Calculated properties

| formula | symmetry | case | method | remark | result |
|---|---|---|---|---|---|
| gaseous WFCl5 | - | name: pentachlorofluorotungsten | ωB97M-V//ωB97X-D3(BJ) | - | cation energy change on optimisation from the neutral molecule's geometry -1.10 eV; ΔE_relax (anion, neutral geometry → anion geometry) -0.24 eV |
| Ta at the Σ7 (0001) twist grain boundary in hcp Ru | - | one solute atom per 1.33 nm² | RPBE | the same calculation in r2SCAN missed its lab check | segregation energy at the preferred site with respect to the substitutional position in bulk Ru (negative = exothermic) -0.31 eV |
| Si(111), with one H on each top Si atom | - | etch step H(g) → H (on the site's own Si), with the surface's Si-Si (the named bond) parted, which frees SiH2(OH)2 (the first reaction of H• near the Si-Si back bond of (*Si)SiH(OH)2), 1.15 nm² cell | r2SCAN+rVV10 | not checked against measurements; its electronic state is in doubt | reaction energy relative to the separated reactants -1.29 eV |
| NbOCl3 as a crystalline solid | - | 1D chain structure, P-421m, 4 f.u. per primitive cell | rev-vdW-DF2 | - | mass density 3.092 g/cm³; lattice constant a 10.893 Å; lattice constant c 3.897 Å |
| Mo(100) surface carrying 5.1 adsorbed sulfur atoms per nm², with no termination before adsorption | - | reaction 1/2 S2(g) → S(surface), lateral cell area of 0.79 nm² | rev-vdW-DF2//r2SCAN+rVV10 | r2SCAN+rVV10 missed its lab check; r2SCAN+rVV10's magnetism here may be an artefact | integral reaction energy at this coverage, averaged from zero coverage -4.30 eV; mean ΔE_rxn from 2.5 nm⁻² up to this coverage -4.24 eV |
| amorphous phase of In-Ga-Zn-O with 5:1:3 cation stoichiometry | - | Zn atom (bonded to 3 O at 1.84 to 1.95 Å), no defects, quench #1 | LAK on r2SCAN geometries | such values missed their lab check; a learned potential made the glass | ⁶⁷Zn quadrupolar coupling constant C_Q 55.1 MHz |
| gaseous ZnMe(iBu) | - | name: isobutyl(methyl)zinc | ωB97M-V//ωB97X-D3(BJ) | - | C 2p character of the vertically ionized orbital 80 %; H 1s character of the vertically ionized orbital 9 %; C 2s character of the vertically ionized orbital 5 %; proportion of the orbital losing an electron on vertical ionization that is not described by the free atoms' occupied shells 4 %; rms radius of the orbital vacated by ionization without geometry relaxation 2.1 angstrom |
| short-circuited TaN(111)/Al0.67Sc0.33N(0001)/TaN(111) capacitor with a wurtzite film and N-terminated electrodes | - | t = 8 cation layers, ordered zigzag chains of minority cations, TaN (B1) strained to film, monodomain, abrupt interfaces, layers numbered along +P | r2SCAN+rVV10 | not checked against measurements; the electrode is strained by up to 5.4%; an electrode reconstructed | mean QTAIM charge of the cations in cation plane 7 2.23 e; mean QTAIM charge of the cations in cation plane 8 2.24 e |
| a-Si:H with 10 at.% H (H12Si108 model) | - | reaction Si-Si + H2 → Si-H + H-Si of one molecule with one Si-Si bond, reaction at one typical bond 2.44 Å long, with 4 Si around the attacked silicon and 4 Si around the outgoing one, whose remaining bonds lie 99°, 107° and 132° from the reacting bond | PBE0-D3(BJ) on r2SCAN+rVV10 geometries | the same calculation in r2SCAN+rVV10 missed its lab check on reaction energies; a learned potential made the glass; some cells of the glass have a lower form | ΔEr with respect to the isolated gas molecule and the empty glass host (exothermic if < 0) 0.59 eV |
| splitting of the Si–N linkage of Si(NHSiH3)(OSiH3)(OH)-NHSiH3 (a molecular model of silicon oxynitride) by HF acting with the H3O⁺ cation in aqueous media | - | associative mechanism, not the lowest pathway located, 3 additional explicit waters, preformed etchant complex at 1 mol/L | r2SCAN-D4/SMD//B3LYP-D4 | this method missed its lab check; rough, as a constrained structure stands in for a saddle; ωB97M-V's Si-N barriers are far below those from measured etch rates | ΔG‡ at 25 °C (maximum rise in G from the reactants or any prior minimum) 32.1 kJ mol⁻¹ |
| interstitial C near the interface of SiO2 on the polar faces of 4H-SiC | - | 6.8 Å into the 4H-SiC from interface 1, the Si face, (0001), of 4H-SiC against SiO2, bonded to 1 C + 2 Si at charge +2, bonded to 1 C + 3 Si at charge -2 | r2SCAN | one site in one model; the same calculation in HSE06 missed its lab check | Et − Ev (+1/0), 4H-SiC 1.29 eV; Et − Ev (0/-1), 4H-SiC 2.04 eV; Et − Ev (-1/-2), 4H-SiC 2.42 eV |
| the gas-phase reaction La(NHtBu)3 → La(NHtBu)2 + NHtBu | - | - | PBE0-D3(BJ) | not checked against measurements | bond strength as the dissociation enthalpy at T = 298 K 354.7 kJ mol⁻¹; molar reaction entropy Δ_rS_m at 298 K and 1 bar 205 J/(mol K) |
| removal of one fluorine atom from an isolated GeHF2 molecule to leave GeHF | - | - | CCSD(T)//ωB97X-D3(BJ) | not checked against measurements | D_0 3.83 eV |
| P2O5-SiO2 glass with an atomic ratio Si:P of 8:1 (model composition Si32P4O74) | - | reaction P-O + H2O → P-OH + H-O of one molecule with one P-O bond, attack on P in one PO4 unit, breaking a representative 1.57 Å bond to the O that bridges 1 P and 1 Si at 132° | rev-vdW-DF2 on r2SCAN+rVV10 geometries | the same calculation in r2SCAN+rVV10 missed its lab check on reaction energies; the glass is a bond-switching model | ΔEr with respect to the isolated gas molecule and the empty glass host (exothermic if < 0) 0.07 eV |
| surface-hydroxylated (-111)-oriented monoclinic HfO2 carrying 2.3 terminally bound and 2.3 bridged OH per nm² | - | reaction Hf(NMe2)4 → HfC6H18N3* + C2H6N(H)* (in which the surface's O-H bond parts, with what it took from the surface in brackets; Hf(NMe2)4 = tetrakis(dimethylamido)hafnium), lateral cell area: 1.31 nm² | r2SCAN+rVV10 | this method missed its lab check on barriers | reaction barrier from the adsorbed state 1.15 eV; ΔE‡ relative to the separated reactants -1.97 eV |
| ZnInGaO4 | No. 160 | interstitial Ag (Ag_{i}), under the most favourable growth conditions for the dopant, Δμ_Ag = 0 eV relative to the elemental phase | r2SCAN with HSE06 band edges | a lower state may be missing; not checked against measurements | defect formation energy ΔHD,q (q = +2, EF = EV) 0.30 eV; defect formation energy ΔHD,q (q = +1, EF = EV) 1.20 eV; formation energy ΔEf with the Fermi level at the center of the bandgap 2.71 eV |
| amorphous phase of In-Ga-Zn-O with 1:1:2 cation stoichiometry | - | O atom (neighbours Ga at 1.91 Å (which has 3 O), Zn at 2.11 Å (4 O), In at 2.12 Å (5 O), In at 2.31 Å (6 O); 2.36 Å from the defect) at an O vacancy (charge 0; the missing O was bonded to 1 In, 1 Ga and 1 Zn; nearest metals Ga at 1.4 Å, In at 1.8 Å, Zn at 2.4 Å, Zn at 3.2 Å and Zn at 3.3 Å) | r2SCAN | not checked against measurements; a learned potential made the glass; with the core hole its sign may differ | O 1s binding energy shift in the initial-state approximation, relative to the O mean in the pristine film -0.34 eV; initial-state O 1s core-level shift (CLS) from the same atom's binding energy in the pristine structure 0.38 eV |
| heterostructure of monolayer WS2 on polar monolayer CuGaP2Se6 | - | cells: 2×2 on 1×1, polar layer: strained to match, dipole toward WS2, Cu side at the interface | rev-vdW-DF2 | not checked against measurements | valence band maximum with respect to the top-surface vacuum level -5.666 eV; EC − E_vac,top -4.715 eV |
| tetragonal BaTiO3 | - | interstitial F (F_{i}), using elemental reference phases for the atomic chemical potentials | HSE06 | the perfect host is probably unstable at 0 K; a lower state may be missing; the guest may have taken a host atom's site; not checked against measurements | defect formation energy ΔHD,q (q = +2, EF = EV) -2.98 eV |
| planar-constrained hexagonal h-Al0.67Sc0.33N with 8.33% of the cations replaced by Y | - | wz (0001) in-plane lattice, ε∥ = +3%, 1 SQS, Al28Sc16Y4N48 | HSE06 on r2SCAN+rVV10 geometries | this method missed its lab check | calculated VBM–CBM gap (counting any defect levels) 2.25 eV |
| Sc substituting for Hf at the 180° domain wall on (010) in ferroelectric orthorhombic (Pca2_1) HfO2 | - | sign-flipped tetragonal distortion, zero polar-layer shift, Pbca-like at the wall, q = -1, defect at x = 0, y = 0, z = 0 of the nonpolar parent cell, areal density 1/(53 Å²) on the wall, wall migration with oxygen passing through the plane of cations | r2SCAN on r2SCAN+rVV10 geometries | not checked against measurements | barrier to domain-wall motion in the defect-free reference, same wall area 0.856 eV |
| dissociation of adsorbed cyclo[C(CH3)(NCH3)N(CH3)SiH] into cyclo[C(CH3)(NCH3)N(CH3)Si]* and H* on Ir(111) | - | - | rev-vdW-DF2 | not checked against measurements; a bond is so stretched that an adsorbate may be little more than its pieces | ΔE_rxn (species adsorbed separately) -0.71 eV |
| the aqueous conversion of [Zr(C4H3O6)(OH)(H2O)3] (pentagonal bipyramidal, singlet, ligand bound by 1 alcohol O and 2 carboxyl O, protonated at alcohol O) to [Zr(C4H4O6)(OH)2(H2O)] (octahedral, singlet, ligand bound by 1 alcohol OH and 2 carboxyl O, protonated at alcohol O and coordinated alcohol O) | - | balanced by liquid water; ligand, in any protonation state: L-tartrate | ωB97M-V/SMD//B3LYP-D4 with no outer waters | not checked against measurements | ΔG°(25 °C) 6.7 kJ mol⁻¹ |
| reduced-density amorphous SiO2 | - | one H2 molecule, closest guest–host pair H···O at 2.56 Å, in one cell's bottleneck, bounded by a ring of 10 Si plus 10 O and centred 2.84 Å from the nearest atom of the glass without the guest | transition-state theory on r2SCAN+rVV10 | not checked against measurements; the glass is a bond-switching model; may be far too high, as there is hardly a barrier; the top is approximate, as no saddle converged; uncertain by an order of magnitude or more; a real film may be far more permeable | log₁₀[P/(mol m⁻¹ s⁻¹ Pa⁻¹)] (that cell, dilute gas, 25 °C) -11.7; log₁₀[P/(mol m⁻¹ s⁻¹ Pa⁻¹)] (that cell, dilute gas, 200 °C) -11.7; log₁₀[P/(mol m⁻¹ s⁻¹ Pa⁻¹)] (that cell, dilute gas, 400 °C) -11.6; log₁₀[P/(mol m⁻¹ s⁻¹ Pa⁻¹)] (that cell, dilute gas, 900 °C) -11.4 |